Within r²SCAN with a full core hole, an O atom (neighbours Ga at 1.95 Å (which has 4 O), Ga at 1.95 Å (4 O), In at 2.25 Å (5 O), Zn at 2.32 Å (4 O); 1.58 Å from the defect) at an O vacancy (charge +2; the missing O was bonded to 1 In, 1 Ga and 1 Zn; nearest metals Ga at 1.9 Å, Zn at 2.1 Å, In at 3.0 Å, In at 3.1 Å and In at 3.4 Å) in amorphous In-Ga-Zn oxide (In:Ga:Zn = 1:2:1) (1 eV broadening, energy scale calibrated to ZnO's measured peak) (remark: such values missed their lab check; a learned potential made the glass; the structure isn't a minimum in HSE06; includes a lasting rearrangement of the glass) is found to have an onset of the O K-edge absorption (where the cross-section reaches 0.25 Mb) of 532.04 eV, a centroid of the O K-edge absorption (over 528 to 548 eV) of 538.16 eV, a peak energy of the O K-edge absorption (1st of 3 peaks) of 533.7 eV, a peak energy of the O K-edge absorption (2nd of 3 peaks) of 537.5 eV and a peak energy of the O K-edge absorption (3rd of 3 peaks) of 542.9 eV.
Within r²SCAN with semicore states, a Zn atom (bonded to 4 O at 1.92 to 1.98 Å) in amorphous Ga-Zn-O with Ga:Zn = 1:5 (sample 4, generated by quenching, no defect introduced) (remark: such values missed their lab check; a learned potential made the glass) is found to have a quadrupole coupling C_Q of ⁶⁷Zn of -9.2 MHz.
Within DFT-r2SCAN, silver diffusion via vacancies in NiSi₂ (nickel disilicide) (#225) (from substitutional Ag on the Ni sublattice plus an Ni vacancy, the most stable pair having Ag on an Si site) is found to have a Bader charge of Ag (at the transition state) of -0.23 e, a magnetic moment of Ag (at the transition state) of 0 μB, a relaxation volume (at the transition state) of 14.7 Å³, a shortest Ag-Si distance (at the transition state) of 2.43 Å and a shortest Ag-Ni distance (at the transition state) of 2.44 Å.
Within rev-vdW-DF2, the band of the torsion of OH bonded to Si (one mode per cell) at the reacting site after the step O-HfBr3* + NH3 → O-HfBr2(NH2)* + HBr (earlier: HfBr4 binds at O-H and loses Br as HBr) on Q³ α-cristobalite SiO₂(101) surface (4.9 SiOH nm⁻²) (simulation cell of 1.6 nm²) (remark: such values missed their lab check in r2SCAN+rVV10; the product may have lower forms) is found to have a harmonic wavenumber of 860 cm-1.
Within ωB97M-V/SMD//B3LYP-D4, the aqueous oxidation of the Si-Si bond of SiF-Si at a corner of a ten-atom cage cut from silicon and capped with H, as on a (111) face (a cluster model of silicon) by peracetic acid with HF (stepwise oxidation by 1 molar preassociated etchant with 3 added explicit waters) (remark: this method missed its lab check) is found to have a gas-phase electronic part of the Gibbs energy barrier at 25 °C of 32.6 kJ/mol, a continuum solvation part of the Gibbs energy barrier at 25 °C of -3.8 kJ/mol, a zero-point part of the Gibbs energy barrier at 25 °C of -1.4 kJ/mol, a thermal enthalpy part of the Gibbs energy barrier at 25 °C of -0.5 kJ/mol and an entropic (-TΔS) part of the Gibbs energy barrier at 25 °C of 58.8 kJ/mol.
the first transition state in the aqueous oxidation of the Si-Sb bond of SiH2(OH)-SbH2 (a cluster model of antimony-doped silicon) by peracetic acid (3 further explicit waters, etchant at 1 mol/L, multistep oxidation; at this point: Si-O forms and H transfer) was studied in B3LYP-D4/C-PCM, where its Si-Sb distance (bond to the leaving group) equals 2.616 Å, its magnitude of the imaginary frequency equals 427 cm-1, its Si-O distance (forming bond) equals 2.136 Å and its angle between the forming bond and the bond to the leaving group equals 82 degrees.
Within HSE06//r²SCAN+rVV10, HF-loaded (2.0 per nm²) GaN(101̄0) with one NH₂ bound to each top Ga and one H bound to each top N (cell area 0.99 nm²) is found to have a shift of the vacuum level from the unmodified surface (against the potential deep in the slab) of 0.27 eV.
Within ωB97X-D3(BJ), the gas-phase oxidative addition Rh(acac)(cod) + N2H4 → Rh(acac)(NH2)2(cod) (acac: acetylacetonate, cod: 1,5-cyclooctadiene) (remark: spin-contaminated) is found to have an activation entropy at 298 K and 1 bar (from separated reactants, singlet path) of -169.9 J/(mol K) and a zero-point contribution to the activation enthalpy (from separated reactants, singlet path) of -4.4 kJ/mol.
The Hf_Ge–v_O center in quartz-type germania (ground-state structure at each charge state q) was studied in DFT-r2SCAN (remark: the pair may not be bound; not checked against measurements), where its relaxation volume (charge 0) equals 5.0 Å³, its slope of the formation energy with tensile biaxial strain in the (001) plane (charge 0) equals -15 meV/%, its slope of the formation energy with tensile strain under uniaxial stress along [100] (charge 0, minimum over orientations) equals -29 meV/% and its slope of the formation energy with tensile strain under uniaxial stress along [100] (charge 0, maximum over orientations) equals 20 meV/%.
Within r²SCAN+rVV10, the band of the bend of OH bonded to two Hf (the 3rd highest in wavenumber of 6 such; 3 modes per cell) on a-HfO₂ with 6.7 surface OH sites per nm² (simulation cell of 1.2 nm²) (remark: not checked against measurements; one small patch, and a learned potential made the glass) is found to have an infrared intensity (per cell, field normal to the surface) of 24 km/mol.
Within DFT-r2SCAN, a Ga atom (bonded to 5 O; 3.47 Å from the defect) at interstitial H (charge -1; as a hydroxyl; nearest metals Ga at 2.4 Å, Ga at 2.5 Å, Zn at 2.8 Å, Ga at 2.9 Å and Ga at 3.0 Å) in amorphous Ga-Zn-O with Ga:Zn = 5:1 (remark: not checked against measurements; a learned potential made the glass; metals trap two of the electrons; includes a lasting rearrangement of the glass; without the cell's charged background, about 0.2 eV higher per unit of positive charge; with the core hole its sign may differ) is found to have an initial-state Ga 1s binding-energy shift (relative to its element's mean in the defect-free film) of 0.08 eV and an initial-state Ga 1s binding-energy shift (relative to the same atom without the defect) of 0.27 eV.
Within DFT-r2SCAN, an In atom (bonded to 5 O; 3.39 Å from the defect) at interstitial H (charge -1; as H on metal; nearest metals In at 1.9 Å, In at 2.0 Å, Ga at 3.0 Å, Ga at 3.2 Å and In at 3.4 Å) in amorphous indium gallium zinc oxide with an atomic ratio of In:Ga:Zn = 2:3:1 (remark: such values missed their lab check, which had only other elements; a learned potential made the glass; the structure isn't a minimum in HSE06; usually not the lowest form at this charge) is found to have a quadrupole coupling C_Q of ¹¹⁵In of 211 MHz and a field-gradient asymmetry η of 0.77.
Within PBEsol ΔSCF on HSE06 geometries, a Si atom (bonded to 4 O at 1.60 to 1.63 Å; 3.7 Å from the defect's centre; 1.7 Å into the amorphous SiO2 from the interface) at interstitial H (charge 0; spin moment 1 μB; 2.0 Å into the amorphous SiO2 from the interface) in a stack of SiO2 on Si(111) (remark: atoms' shifts narrowly missed their lab check; one small model of the interface; a bond of the stack has broken; the frozen core made Si's shifts 12% too large in test molecules) is found to have an initial-state part of the Si 2p shift (relative to the same atom without the defect) of 0.01 eV and a final-state (screening) part of the Si 2p shift (relative to the same atom without the defect) of -0.01 eV.
Al on Ga's site near the interface of pseudomorphic Al0.25Ga0.75N on GaN(0001) (1.6 Å into the GaN from interface 2, the N face, (000-1), of GaN against Al0.25Ga0.75N, at a site bonded to 4 N, Fermi level at the VBM of GaN, against fcc Al and α-Ga) was studied in HISS (remark: one site in one model; a hybrid's energy for a metal is a doubtful reference; not checked against measurements), where its formation energy (charge 0) equals -1.94 eV.
Within rev-vdW-DF2//r²SCAN+rVV10, the reaction YCl3* + NH3(g) → YCl3(NH3)* at a top Y atom (originally bonded to 5 O) on bare (111) facet of bixbyite-structured Y₂O₃ (cell area 1.94 nm²) (remark: not checked against measurements; a state may be metastable) is found to have a reaction energy of the ligand's uptake of -0.35 eV.
Within DFT-HSE06, missing O atom with N added, near the boundary of amorphous Al₂O₃ on amorphous InGaZnO₄ (6.4 Å into the a-InGaZnO₄ from interface 1) (remark: one site in one model; shallow levels aren't counted; the passivant doesn't stay bonded at the defect; the defect moves or rebonds away from this site; includes a wider rearrangement of the stack; a more oxidized form may be more stable; its depth differs with its charge) is found to have a stable charge with the Fermi level at the VBM of amorphous InGaZnO4 of 5 e.
Within r²SCAN+rVV10, the band of the antisymmetric deformation of CH3 bonded to Al (2 modes per cell) at the reacting site after the step AlHMe2 → AlMe2* + H* on pristine Mo(110) slab (simulation cell of 1.1 nm²) (remark: such values missed their lab check in r2SCAN+rVV10; the product may have lower forms) is found to have a harmonic wavenumber of the band's lowest mode of 1426 cm-1 and a harmonic wavenumber of the band's highest mode of 1433 cm-1.
Within LAK + defect scattering theory, the Oᵢ–v_Ir center in Al₃Ir (#194) (remark: not checked against measurements; the lattice has imaginary phonons in one or more functionals; a host atom left its site as it relaxed; may depend on the cell's size) is found to have a residual resistivity in the dilute limit (averaged over directions) of 91.2 μΩ cm per at.%.
4H-SiC (P63mc) with S on 1.56% of the Si sites (7.6×10²⁰ cm⁻³) (periodic array of neutral dopants, site beside 4 C (hexagonal), at the undoped r2SCAN lattice, site symmetry m, no spin-orbit coupling) was studied in DFT-r2SCAN (remark: not checked against measurements; another form is close in energy, and other methods may prefer it), where its shift on doping of the lowest level into which the valence band edge splits equals -0.335 eV, its spectral weight of the lowest level into which the valence band edge splits equals 9 %, its shift on doping of the second-lowest level into which the valence band edge splits equals -0.018 eV, its spectral weight of the second-lowest level into which the valence band edge splits equals 48 %, its shift on doping of the third-lowest level into which the valence band edge splits equals 0.125 eV and its spectral weight of the third-lowest level into which the valence band edge splits equals 35 %.
the reaction Rh(C2H4)2(acac)* → Rh(C2H4)(acac)* + C2H4* on Rh(211) precovered with 11.2 H per nm² (1.78 nm² cell, acac: acetylacetonate) was studied in rev-vdW-DF2 (remark: this method missed its lab check on clean surfaces' barriers; DFT didn't follow the whole path; it binds differently on the clean surface), where its energy of the transition state less that on the clean surface, both relative to the gas equals 0.62 eV.
Within r²SCAN-D4/SMD//B3LYP-D4, Si-Ge bond breaking by HF(aq) in SiGe modeled as a Si(GeH₃)(SiH₃)(OH)-GeH₃ cluster (3 additional explicit water molecules, 1 M etchant, associative mechanism) (remark: this method missed its lab check; the change with temperature is unreliable; ωB97M-V's barriers for Ge and SiGe are far above those from measured etch rates) is found to have a log10 of the Eyring rate per bond in s⁻¹ (80 °C, 1 mol/L of etchant) of 0.6.
Within HSE06 ΔSCF on r²SCAN geometries, the point defect Cd_Ga in GaP (gallium phosphide) (charge -1, atom: P with 3 Ga at 2.32 Å and 1 Cd at 2.49 Å, 2.5 Å from the defect) (remark: such values missed their lab check, which had only other elements; one k-point can split like atoms by about 0.3 eV) is found to have a core-level P 2p binding-energy shift (relative to the perfect crystal) of -0.72 eV.
Mo on Ti's site in rutile TiO2 (P42/mnm) (charge +1, spin 1/2, about Cs symmetry, nucleus: Ti with 6 O at 1.94 to 2.01 Å, 3.6 Å from the atom with the most spin, mean of 2 alike) was studied in PBEsol on HSE06 geometries (remark: not checked against measurements; its structure isn't quite that of the measured centre), where its quadrupole coupling eQVzz/h of ⁴⁷Ti equals -16.1 MHz.
Si/Ti-terminated Ti₅Si₃(0001) with adsorbed CO was studied in detailed balance with unit sticking on r²SCAN+rVV10//rev-vdW-DF2 (remark: the same calculation in rev-vdW-DF2 missed its lab check on binding energies; run without spin, with rev-vdW-DF2's change with spin added; the program warned about an electronic state), where its log10 of the desorption rate constant in s⁻¹ (200 °C) equals -12.2, its log10 of the desorption rate constant in s⁻¹ (300 °C) equals -7.1 and its log10 of the desorption rate constant in s⁻¹ (400 °C) equals -3.6.